Simulation summary

LDA run on Al2Ga2Se4TeS (P1) (remark: doubtful: it includes the strain energy of another functional's geometry) finished: energy of mixing from Ga4Se4TeS and Al4Se4TeS in the Pmm2 structure = 2.011 meV/atom
HSE06 run on ordered Al1.5Ga0.5Se2Te0.5S0.5 (Pm, monoclinic) finished: energy of mixing from Ga4Se4TeS and Al4Se4TeS in the Pmm2 structure = 0.961 meV/atom